Simulation summary

MgLiP (space group P6₃mc) | r2SCAN | volume 18.0 Å³/atom
ScCsGeSe₄ (space group I-4), gap: G0W0, wavelength: 589, thickness: 500 | r2SCAN with independent particles and G0W0's gap | spread of the onset of absorption between polarisations 0.28 eV | absorption coefficient at 589 nm 0.00 per μm | limiting solar efficiency of a film 500 nm thick 0.0 % | electronic permittivity by independent particles 4.51 | Abbe number 18.8
VO (space group P6₃/mmc), double counting: following, kelvin: 600 | r2SCAN+DMFT at 600 K, paramagnetic | paramagnet's largest lasting local moment along one axis by DMFT 2.80 μB | largest instantaneous local moment along one axis by DMFT 2.89 μB
Cr2CoGa (space group P42/mmc) | r2SCAN | formation energy 0.00 eV/atom
TiAl₂S₄ (space group Cmcm) | r2SCAN+rVV10 (remark: the magnetic order is undecided) | largest atomic moment 0.75 μB | magnetisation 0.00 T | size of the spin polarisation at Fermi level 0.00 % | lead of parallel spins over the best other order -3 meV per magnetic atom
Al₃MnHf₂ (space group R-3m) | r2SCAN | volume 16.9 Å³/atom
NiLa₄Sb₅ (space group P2₁/c) | r2SCAN+rVV10 | magnetic moment 0.00 μB/atom
ZrOSe (space group P4/nmm), start: r²SCAN, carriers: electrons | G0W0 from r2SCAN, with spin-orbit coupling where it matters, at 300 K | density-of-states mass of the electrons by G0W0 0.97 mₑ